Computed values

formula & symmetry & case & method & conduction band minimum below the vacuum level [eV] \\
\hline
SrCu2Se2 & P-3m1 & (11-20) surface, 10.3 Å film & r2SCAN+D3(BJ) & 2.50 \\